Calculated properties

PET-OMAD-S (machine-learned potential) run on NbW2RuO8 [#65], uniaxial strain ∥ [001]: +1.5% finished: energy relative to the unstrained cell = 2.099 meV/atom, uniaxial stress, positive in tension = 3.850 GPa
PBEsol+D3 run on Sb2OS2, sheet, +1.2% uniaxial strain in its plane, at right angles to a shortest lattice vector finished: energy relative to the unstrained cell = 0.514 meV/atom, uniaxial stress, positive in tension = 0.331 N/m
PET-OMat-S (machine-learned potential) run on ScOs2 [P63/mmc], +1.5% uniaxial strain along [1-100], other dimensions held finished: energy relative to the unstrained cell = 3.581 meV/atom, uniaxial stress, positive in tension = 4.447 GPa
WC run on PbO, 2D slab, +1.5% equibiaxial in-plane strain finished: energy relative to the unstrained cell = 2.975 meV/atom, mean in-plane stress, positive in tension = 0.804 N/m
Stillinger-Weber (force field) run on ordered Cd0.5Hg0.5Se [#156], uniaxial strain ∥ [1-100]: +0.75% finished: energy relative to the unstrained cell = 0.316 meV/atom, uniaxial stress, positive in tension = 0.494 GPa
DFT-PBE run on Ti2HfBa3O9 [#25], biaxial ε_∥ = -0.8%, (001) plane finished: energy relative to the unstrained cell = 1.845 meV/atom, mean in-plane stress, positive in tension = -2.504 GPa
SevenNet-l3i5 (machine-learned potential) run on Cd3PbSe2Te2 [#6], biaxial ε_∥ = -0.8%, (010) plane finished: energy relative to the unstrained cell = 0.645 meV/atom, mean in-plane stress, positive in tension = -0.359 GPa
DFT (LDA) run on chalcopyrite GaCuSe2 [#122], biaxial ε_∥ = -1.5%, (001) plane finished: energy relative to the unstrained cell = 2.821 meV/atom, mean in-plane stress, positive in tension = -1.424 GPa
RPBE run on Sn4Ir3Fe [#146], biaxial ε_∥ = +2.4%, (0001) plane (remark: not the ground state; doubtful: it includes the strain energy of another functional's geometry) finished: energy relative to the unstrained cell = -8.817 meV/atom
WC run on AgLiBaGeSe4 [#82], uniaxial strain ∥ [001]: +1% finished: energy relative to the unstrained cell = 0.254 meV/atom, uniaxial stress, positive in tension = 0.300 GPa
DFT-PBEsol run on Al3Sc3YN7 [#160], biaxial ε_∥ = +3.6%, (0001) plane finished: energy relative to the unstrained cell = 39.21 meV/atom, mean in-plane stress, positive in tension = 15.99 GPa
PET-OMAD-S (machine-learned potential) run on SiC [#156], biaxial ε_∥ = -3%, (10-10) plane finished: energy relative to the unstrained cell = 32.38 meV/atom, mean in-plane stress, positive in tension = -17.34 GPa